DFT results

r²SCAN+rVV10 predicts that GeSb2Se4 (R-3m) has a formation energy of -0.25 eV/atom.

r²SCAN+rVV10, averaged at 300 K predicts that InGa2Se3 (Cm) has an avg. m_h* of 0.36 m_e.

PBE0 predicts that AgPb2SeI3 (P3m1) has a V/N of 38.2 Å3/atom.

HSE gives CsPd2Se3 (R-3m) a theoretical direct band gap of 1.35 eV.

r²SCAN+rVV10, for the best-conducting or the mean polarisation gives Cu2Te2I (Immm) a lowest plasmon energy ħω_p (highest-conductivity or averaged polarization) of 6.71 eV.

r²SCAN gives SrHgAs2O7 (P-1) a formation energy of -1.66 eV/atom.

a learned potential, quasi-harmonic to first order, on a structure that the potential relaxed and DFT didn't predicts that TbPdCuP2 (I-4m2) has an α_L (directional avg., 300 K, ML potential) of 16.6 10⁻⁶/K, a Grüneisen parameter γ at 300 K (MLIP) of 2.70, a thermal pressure coefficient at 300 K from a machine-learning potential of 6.60 MPa/K, an a-axis CTE at 300 K (MLIP) of 13.7 10⁻⁶/K, a coefficient of thermal expansion in the b direction at 300 K calculated with a machine learning interatomic potential of 13.7 10⁻⁶/K and an axial thermal expansivity (1/c)(dc/dT) at 300 K from an ML potential of 22.3 10⁻⁶/K.

r²SCAN predicts that Li2MgPb3 (Cmmm) has a formation energy of -0.25 eV/atom.